We ran DFT-PBEsol on SrIr2 (Fd-3m) and found that its unit-cell parameter a is 7.640 Å, its density is 14.06 g/cm³ and its mean distance to the closest neighbouring atom is 2.857 Å. Measurements on SrIr2 (Fd-3m) find a = 7.7 Å (C15).

When GeSi$_3$ (P-4m2) (biaxially strained by -2.4% in the (001) plane) is calculated with GFN1-xTB (tight binding), the energy difference ΔE with respect to the unstrained lattice is 10.67 meV atom⁻¹ and the direction-averaged in-plane stress σ$_{ip}$ (positive for tension) is -3.248 GPa.

We ran DFT (r2SCAN) on LuZnSn (F-43m) and found that its density of states within about 0.2 eV of the Fermi energy is 0.445 states/eV per atom and its mean Fermi velocity ⟨v$_F$⟩ is 7.099 10⁵ m/s.

We ran PET-OMAD-S (machine-learned potential) on chalcopyrite copper gallium ditelluride (I-42d) and found that its bulk modulus B$_0$ is 53 GPa. When it is measured, the bulk modulus is 44 GPa (chalcopyrite).